| compound | space group | case | functional | average surface energy of the two slab faces [J/m2] | isotropic part of the mean tensile surface stress [N/m] |
|---|---|---|---|---|---|
| Ge8 Pd21 | I4_1/a, #88 | (110) surface plane, top layer 2 Pd, then Pd and, on the other side, top layer Pd, then Ge | r2SCAN | 1.48 | 1.8 |
| Cd1 Nd1 Ni4 | F-43m, #216 | (111) surface plane, top layer a half layer of Cd, then Ni and, on the other side, top layer a half layer of Cd, then 3 Ni | r2SCAN | 1.67 | 1.5 |